1. hexagonal FrZnAs (P6₃/mmc, no. 194), In-for-Zn substitution, on 1 of 8 sublattice sites: r2SCAN+D4 (remark: doubtful) net spin moment of the cell 0.222 μB, largest spin moment on one atom 0.028 μB